amorphous InGaZnO4 containing an O_i defect, at a site where it rests at charge 0 as a peroxide ion, with O bonded to Ga at 1.86 Å, Ga at 2.25 Å, and O bonded to Zn at 1.92 Å, Fermi level at the conduction band minimum, against ½O2 by DD-PBE0 (remark: a learned potential made the glass; not checked against measurements, and a related check on crystals missed; a single hole may be bound too weakly; one site in one model; includes a lasting rearrangement of the glass) → charged-state formation energy (q = -1) -0.59 eV
OH-terminated amorphous SiO2 (4.1 OH nm⁻²), bis(ethylcyclopentadienyl)ruthenium adsorbed on a full inhibitor layer of trimethoxy(phenyl)silane (bound by SiPh(OMe)3 + H* → SiC8H11O2* + CH4O; 2.1 per nm²), less one molecule per cell,, 1.45 nm² cell by HSE06-D3(BJ)//r²SCAN+rVV10 (remark: not checked against measurements; one patch of a glass that a learned potential made; the reference layer relaxed to a lower form; the slab has a lower form) → energy of molecular adsorption, with negative values meaning bound -1.05 eV